Computed values

With PBE, we obtain for CdZnO2 (P3m1) (on the lattice of MgZnO2) (remark: doubtful: so small a gap may close between the k-points) a computed band gap of 0.0 eV.